Calculated properties

When FePd4Pt5 (Cmmm) is calculated with DFT-r2SCAN, the shear modulus μ is 74 GPa and the elastic modulus is 200 GPa.